Na3TaS4 in P-421c by r2SCANh => magnetic moment 0.00 Bohr magnetons per atom
Ni₂Al₂O₅ (nickel aluminum oxide) in C2/m by r2SCAN+U (remark: the magnetic order is undecided) => magnetic moment 0.11 Bohr magnetons per atom